Simulation summary

crystal & case & method & remark & result \\
\hline
aqueous reaction [BF4]⁻ + H2O → HF + [BF3(OH)]⁻ & undissociated solutes at 1 mol L⁻¹ in pure water, no explicit solvent molecules & ωB97M-V/SMD//B3LYP-D4 & ωB97M-V favors borates' fluorination far too much, to judge by measurements; the continuum hydrates HF too weakly & reaction free energy at 25 °C 49.3 kJ/mol; ΔE$_{rxn}$ (electronic) 57.1 kJ/mol \\
bare W(110) slab & inhibitor layer of benzaldehyde (bound by benzaldehyde → C7H5O* + ½ H2), 1.48 nm² surface unit cell & RPBE//r²SCAN+rVV10 & r2SCAN+rVV10 missed its lab check on layers' densities and losses & saturation packing density, limited by available sites or by a loss of over 2.0 eV in energy gain relative to the first molecule 2.0 molecules per nm² \\
Pca2₁ Hf$_{0.5}$Zr$_{0.5}$O$_2$ with 6.25% Gd on cation sites, compensated by vacancies on 1.56% of O sites & (111) epitaxial film, biaxial strain of -2%, alloy modelled by one Hf$_{15}$Zr$_{15}$Gd$_2$O$_{63}$ SQS, spatially uniform switching via a tetragonal structure & r2SCAN & not checked against measurements & polarisation switching barrier 47.1 meV per formula unit; energy offset of the reversed-polarization state from the starting state, without dopant migration 27.1 meV per formula unit; half the switched polarization along c 50.0 μC cm⁻² \\
formation of PtH(CH$_2$CHCH$_2$)$_2$I from Pt(CH$_2$CHCH$_2$)$_2$ and HI by gas-phase oxidative addition & - & ωB97M-V//ωB97X-D3(BJ) & this method missed its lab check on activation energies & H(TS) − H(separated reactants) at 298 K on the singlet (S = 0) surface 28.1 kJ/mol \\